With rev-vdW-DF2, we obtain for Mo(PF₃)₆ adsorbed on the Mo-precovered (19.4 nm⁻²), Si-terminated (112) surface of tetragonal MoSi₂ (slab area 1.65 × 10⁻¹⁴ cm² per cell) (remark: this method missed its lab check on clean surfaces) an adsorption energy (negative if bound) of -0.76 eV.
With rev-vdW-DF2//r2SCAN+rVV10, we obtain for CF₂ on freestanding 1L-MoSe₂ (non-dissociative adsorption, θ = 0.66 nm⁻²) (remark: not checked against measurements) an adsorption energy (negative if bound) of -0.17 eV.
Calculations on CH₃C(CH₂)CH₃ on Al-terminated NiAl(100) with optB88-vdW//rev-vdW-DF2 (remark: the same calculation in rev-vdW-DF2 missed its lab check) yield an adsorption energy (negative if bound) of -1.67 eV and a formation energy (against CH4(g) and H2(g)) of 1.60 eV.
Calculations on SiH3Cl adsorbed on Si-terminated Mo3Si(110) precovered with 7.4 Br per nm² (1.35 nm² cell) with optB88-vdW//rev-vdW-DF2 (remark: the same calculation in rev-vdW-DF2 missed its lab check on clean surfaces) yield an adsorption energy (negative if bound) of -0.34 eV.